DFT results

| formula | symmetry | theory | remark | result |
|---|---|---|---|---|
| Nb4B7C | P-6m2 | PET-OMAD-S (machine-learned potential) | doubtful: the cell and its end members may not have kept one structure | formation energy referenced to the P63/mmc phases of NbB2 and NbC2 -21.29 meV atom⁻¹ |
| La9AlSn2 | P4/mmm, no. 123 | MS-B86bl | - | DOS near EF (about ±0.4 eV) 1.163 states/eV per atom |